Computed values

[r²SCAN] tetragonal Ba₂TiNbO₆ (space group P4/mmm, No. 123), at a pressure of 10 GPa: DOS within ~0.2 eV of EF = 0.186 states/eV per atom
[r²SCAN] W₂MoS₃Se₃, two-dimensional (2D) nanosheet, in-plane uniaxial ε = +1.2%, ⊥ shortest lattice translation: cell parameter a = 3.244 Å, lattice constant b = 17.07 Å, average nearest-neighbor distance = 2.449 Å, thickness between the outermost atoms = 3.389 Å, minimum distance from Se to its nearest neighbors = 2.528 Å, maximum distance from Se to its first-shell neighbors = 2.557 Å
[PET-OMat-S (machine-learned potential)] tetragonal germania, at the lattice parameters of VO₂ (remark: doubtful: it relaxed to a cell whose proportions differ from the given one's by over 8%): bulk modulus K = 153 GPa [expt.: unstrained GeO2 (rutile, P42/mnm): bulk modulus 265 GPa (single crystal, isothermal, K' assumed 4, diamond anvil cell XRD)]
[r²SCAN] hexagonal VSiC₂ (space group P6₃mc, No. 186), at the lattice parameters of ZrSiC₂: net spin moment = 0.2 μB per atom
[GGA-PBE] trigonal ordered Ga₀.₅Al₀.₅P (space group P3m1, No. 156), P3m1-ordered, unlike-pair fraction 38%: cell parameter a = 3.884 Å, c-axis lattice parameter = 25.55 Å, density = 3.157 g/cm^3, average nearest-neighbor distance = 2.381 Å
[GGA-PBE] tetragonal Fe₂Ni (space group I4/mmm, No. 139), at a pressure of 1.5 GPa: DOS within ~0.2 eV of EF = 0.805 states/eV per atom, average vF = 3.609 10⁵ m/s, spin polarization near the Fermi level = -35.50 %, highest spin magnetic moment among all atomic sites = 2.528 μB
[PET-OMAD-S (machine-learned potential)] Al2PSb (space group R3m), -1.5% biaxial strain in the (10-10) plane: lowest Γ-point phonon frequency excluding acoustic modes (imaginary reported as negative) = 64.61 cm-1
[GGA-PBE] tetragonal Li₂BaSrBr₆ (space group P4/mmm, No. 123): theoretical lowest direct bandgap = 3.547 eV
[PBE+D3(BJ)] Sb4SeTe5 (space group P1), +3% biaxial strain in the (100) plane, other dimensions held (remark: doubtful: it relaxed to a cell whose proportions differ from the given one's by over 8%): energy difference ΔE with respect to the unstrained lattice = 13.40 meV atom⁻¹, avg. in-plane stress (+ = tension) = 2.095 GPa
[PET-OMAD-S (machine-learned potential)] rhombohedral TaSi₅C₆ (space group R3, No. 146): lowest Γ-point phonon frequency excluding acoustic modes (imaginary reported as negative) = 143.4 cm-1
[mBJ] Cd2TeSe (space group P-4m2): theoretical band gap = 1.6 eV
[GGA-PBE] MgHg3S2Te2 (space group P3m1) (remark: doubtful): second-order elastic constant C44 = 11.53 GPa, Poisson's ratio (Voigt–Reuss–Hill average) = 0.364, polycrystalline P-wave velocity = 2.976 km s⁻¹, aggregate shear-wave velocity VS = 1.375 km s⁻¹, Debye temperature (elastic) = 147.3 K
[rSCAN] monoclinic Pb₃Hf₂SnO₉ (space group Pm, No. 6): formation energy from the elements = -2.5 eV per atom
[DFT-LDA] rhombohedral Cr₃MnSi₄ (space group R3, No. 146), -1.6% equibiaxial strain in (0001): strain along the (0001) plane normal = 1.134 %
[GGA-PBEsol] rock salt rubidium bromide: average electronic part of the relative permittivity = 2.589, zero-frequency electronic refractive index (directional average) = 1.609, linear birefringence (e-ray index minus o-ray index) = 0.000 [expt.: electronic permittivity 2.33 (NaCl structure, square of refractive index), refractive index 1.532 (at 2000 nm)]
[GGA-PBE] trigonal CrTiTaN₃ (space group P3m1, No. 156) (remark: doubtful): density = 9.292 g/cm^3, average nearest-neighbor distance = 2.097 Å, cell parameter a = 3.009 Å, c-axis lattice parameter = 14.72 Å, mean bond length between the Ta site and its 6 nearest neighbours = 2.182 Å
[r2SCAN+D3(BJ)] monoclinic ordered Hg₀.₅Zn₀.₅Se (space group C2/m, No. 12): theoretical band gap = 0.0 eV
[GFN1-xTB (tight binding)] fluorite-type nickel disilicide, +2% axial strain in the [111] direction (remark: without LO-TO splitting): maximum zone-center phonon frequency (no LO-TO splitting) = 199 cm-1
[r²SCAN] Ni4TiSiO8 (space group F-43m), +1.6% uniaxial strain along [001]: net spin moment = 0.6 μB per atom
[WC] rhombohedral Si₂CGe (space group R3m, No. 160): formation energy from the elements = 0.3 eV per atom
[GGA-PBEsol] cubic Cr₄CN₃ (space group Pm3̄m, No. 221), at a pressure of 7.5 GPa: net spin moment = 0.7 μB per atom
[r2SCAN+D3(BJ)-ATM] tetragonal Ba₂AlSbO₆ (space group P4/mmm, No. 123): bulk modulus K = 160 GPa
[PET-MAD-S 1.6+D3(BJ) (machine-learned potential)] rhombohedral Sc₃InAl₄N₈ (space group R3̄m, No. 166): second-order elastic constant C44 = 163.0 GPa, Poisson's ratio (Voigt–Reuss–Hill average) = 0.200, polycrystalline P-wave velocity = 9.591 km s⁻¹, aggregate shear-wave velocity VS = 5.875 km s⁻¹, Debye temperature (elastic) = 903.1 K
[rev-vdW-DF2] Ge7SiC8 (space group P3m1), +0.8% biaxial strain in the (0001) plane: DOS within ~0.4 eV of EF = 0.173 states/eV per atom, energy difference ΔE with respect to the unstrained lattice = 1.588 meV atom⁻¹, avg. in-plane stress (+ = tension) = 2.500 GPa
[GGA-PBEsol] high quartz (silicon dioxide), -1.2% axial strain in the [11̄00] direction: mean transverse normal strain = 0.388 %
[HSE06@PBE] AlGa3N4 (space group P3m1): theoretical band gap = 3.7 eV [expt.: Al0.25Ga0.75N (alloy): optical gap 4.2 eV (film, nanostructure, 10 K, approximate absorption edge, waveguide layer in GaN quantum dot heterostructure, photoluminescence excitation)]
[DFT-LDA] Al3PAs2 (space group I-4m2): theoretical lowest direct bandgap = 1.723 eV
[DFT-LDA] monoclinic Ag₂Cu₃AuSn₂ (space group Pm, No. 6): atomic volume = 16 Å3/atom
[DFT-LDA] rhombohedral In₆WO₁₂ (space group R3̄, No. 148), +4.5% equibiaxial strain in (0001): electron effective mass = 0.24 m₀
[GGA-PBEsol] MgAl2 (space group Fd-3m): density = 2.341 g/cm^3, average nearest-neighbor distance = 2.853 Å, cell parameter a = 7.630 Å, mean bond length between the Mg site and its 16 nearest neighbours = 3.198 Å
[GGA-PBEsol] cubic LiCd (space group Pm3̄m, No. 221): formation energy from the elements = -0.3 eV per atom
[PBE+U] triclinic Sr₆Co₃NiO₁₂ (space group P1, No. 1): formation energy from the elements = -2.3 eV per atom